Calculated properties

4H-SiC, vacancy–F defect pair ($\mathrm{V_{C}}$–$\mathrm{F_{C}}$), on two quasi-cubic C lattice sites, total spin moment 0 μB in the +3 charge state and 1 μB in the +2 charge state, a metastable rather than ground state in the +3 charge state by HISS (remark: this method missed its lab check) → transition level above valence band (+3/+2) 1.25 eV, transition level below conduction band (+3/+2) 2.43 eV